r²SCAN run on cubic zinc-blende AlN with 12.5% of the cations substituted by Zn and 4.17% by W, σ = 0, single SQS configuration, Al40Zn6W2N48 (remark: not checked against measurements) finished: energy relative to the wurtzite phase = 27.5 meV per formula unit
r²SCAN run on planar-constrained layered-hexagonal ZnO:Se (Se on 2.08% of anion sites), no applied stress or strain, modeled with a Zn48O47Se cell (remark: not checked against measurements) finished: energy relative to the wurtzite phase = 129.5 meV per formula unit
LDA run on cubic zinc-blende GaN with 12.5% of the cations substituted by Sr and 12.5% by Zr, σ = 0, single SQS configuration, Ga36Sr6Zr6N48 (remark: not checked against measurements; sensitive to the k-mesh or electronic state) finished: energy relative to the wurtzite phase = 37.9 meV per formula unit
r2SCAN+rVV10 run on cubic zinc-blende AlN with 4.17% of the cations substituted by Ca and 4.17% by Sn, σ = 0, single SQS configuration, Al44Ca2Sn2N48 (remark: not checked against measurements) finished: energy relative to the wurtzite phase = 61.0 meV per formula unit
HSE06 on r2SCAN+rVV10 geometries run on GaN in the flat-layer P6_3/mmc-type hexagonal structure (planarity imposed), with Li on 4.17% and Ti on 8.33% of cation sites, σ = 0, single SQS configuration, Ga42Ti4Li2N48 (remark: not checked against measurements) finished: energy relative to the wurtzite phase = 379.2 meV per formula unit
LDA run on rock salt Al0.67Sc0.33N with C on 2.08% of the anion sites and O on 2.08% of the anion sites, stress-free, one quasi-random Al32Sc16CN46O cell (remark: the same calculation in r2SCAN+rVV10 missed its lab check) finished: energy relative to the wurtzite phase = 10.3 meV per formula unit
GGA-PBEsol run on GaN in the flat-layer P6_3/mmc-type hexagonal structure (planarity imposed), with Li on 8.33% and Ta on 8.33% of cation sites, σ = 0, single SQS configuration, Ga40Li4Ta4N48 (remark: not checked against measurements) finished: energy relative to the wurtzite phase = 247.8 meV per formula unit
GGA-PBEsol run on vacancy-compensated Al-doped zinc-blende Zn0.67Mg0.33O (Al on 12.5% and vacancies on 6.25% of cation sites), σ = 0, single SQS configuration, Zn23Mg16Al6O48 (remark: not checked against measurements) finished: energy relative to the wurtzite phase = 42.1 meV per formula unit
LDA run on AlN in the flat-layer P6_3/mmc-type hexagonal structure (planarity imposed), with Li on 12.5% and Si on 25% of cation sites, σ = 0, single SQS configuration, Al30Si12Li6N48 (remark: not checked against measurements) finished: energy relative to the wurtzite phase = 182.0 meV per formula unit
GGA-PBEsol run on vacancy-compensated Ce-doped zinc-blende ZnO (Ce on 4.17% and vacancies on 4.17% of cation sites), σ = 0, single SQS configuration, Zn44Ce2O48 (remark: not checked against measurements) finished: energy relative to the wurtzite phase = 15.8 meV per formula unit
LDA run on zinc blende AlN with Sr on 12.5% of the cation sites and Hf on 12.5% of the cation sites, stress-free, one quasi-random Al36Sr6Hf6N48 cell (remark: not checked against measurements) finished: energy relative to the wurtzite phase = 70.0 meV per formula unit
HSE06 on r2SCAN+rVV10 geometries run on Al0.67Sc0.33N in the flat-layer P6_3/mmc-type hexagonal structure (planarity imposed), with Mg on 4.17% and Ti on 4.17% of cation sites, σ = 0, single SQS configuration, Al28Sc16Ti2Mg2N48 (remark: not checked against measurements) finished: energy relative to the wurtzite phase = 40.7 meV per formula unit
LDA run on B3 (zinc blende) GaN with 4.17% of the anion sites substituted by P, no applied stress or strain, modeled with a Ga48P2N46 cell (remark: not checked against measurements) finished: energy relative to the wurtzite phase = 10.6 meV per formula unit
HSE06 on r2SCAN+rVV10 geometries run on cubic zinc-blende Al0.75Sc0.25N with 8.33% of the cations substituted by Ca and 8.33% by Ti, σ = 0, single SQS configuration, Al28Sc12Ti4Ca4N48 (remark: not checked against measurements) finished: energy relative to the wurtzite phase = 127.5 meV per formula unit
HSE06 on r2SCAN+rVV10 geometries run on zinc and tin co-doped GaN, rocksalt phase, at 4.17% and 4.17% of the cation sites, respectively, σ = 0, single SQS configuration, Ga44Zn2Sn2N48 (remark: the same calculation in r2SCAN+rVV10 missed its lab check) finished: energy relative to the wurtzite phase = 911.8 meV per formula unit